Calculated properties

We ran PBE0-D3(BJ)/SMD//B3LYP-D4 on the breaking of the silicon-silicon bond in SiH2(OH)-Si(SiH3)3 (a molecular model of silicon) by the F⁻ ion in water (3 further explicit waters, etchant at 1 mol/L, associative path) (remark: this method missed its lab check; B3LYP-D4 and ωB97M-V disagree, so the saddle may be misplaced) and found that its Gibbs free energy of activation ΔG‡ at 25 °C for the greatest climb from the reactants or any previously reached minimum is 49.4 kJ mol⁻¹ and its log10 of the per-bond transition state theory rate in s⁻¹ at 25 °C in 1 M etchant is 4.1.
We ran PBEsol on r2SCAN geometries on Mo at an Ru site in a-Ru70Ta30 (mean over sites) (remark: not checked against measurements; a learned potential made the glass) and found that its substitution energy relative to bulk Mo and bulk Ru is 0.30 eV.
When the gas-phase ion-pair formation e⁻ + GaMe3(AsH3) → GaMe2(AsH3)⁺ + CH3⁻ + e⁻ is calculated with PBE0-D3(BJ)//ωB97X-D3(BJ) (remark: not checked against measurements), the thermochemical reaction threshold ΔE(0 K) is 8.46 eV.
We ran RPBE//rev-vdW-DF2 on cyclo[CH2CH2CH2CHCHCH]/RuAl(100) adsorption system (Al-terminated surface) (remark: the same calculation in rev-vdW-DF2 missed its lab check) and found that its E_f (vs. CH4(g), H2(g)) is 6.20 eV.
We ran DFT (r2SCAN) on an O atom (bonded to 2 In and 1 Zn at 1.96 to 2.10 Å) in InGaZnO4 quenched into the amorphous state at 270 K ps⁻¹ (defect-free, quenched sample 8) (remark: such values missed their lab check; a learned potential made the glass) and found that its C_Q(¹⁷O) is 5.88 MHz and its asymmetry parameter of the nuclear quadrupole interaction is 0.75.
When tetragonal B2Hf3Ir5 (space group P4/mbm) (r2SCAN structure) is calculated with r2SCAN + Boltzmann transport with a constant mean free path (remark: this method missed its lab check; so anisotropic that a polycrystal's value can lie far from the mean; numerically unsure, as it hardly conducts in one direction), the Hall carrier concentration nH at 295 K (from the magnitude of the mean RH) is 0.115 ×10²² cm⁻³.
We ran optB88-vdW//rev-vdW-DF2 on the surface reaction CH3OH(ads) + F(ads) → CH3O(ads) + HF(ads) on W(110) (remark: the same calculation in rev-vdW-DF2 missed its lab check; a lower minimum lies just before the saddle) and found that its Ea relative to separately adsorbed reactants is 0.46 eV.
We ran r2SCAN ΔSCF on interstitial H in zinc-blende GaAs (space group F-43m) (charge +1, atom: Ga with 1 H at 1.87 Å and 3 As at 2.40 Å, 1.9 Å from the defect) (remark: such values missed their lab check, which had only other elements; one k-point can split like atoms by about 0.3 eV) and found that its Ga 2p binding energy shift with respect to the pristine bulk is 0.76 eV, its initial-state contribution to the Ga 2p core-level shift relative to the perfect crystal is 0.78 eV and its final-state relaxation contribution to the Ga 2p BE shift from the perfect-lattice value is -0.02 eV.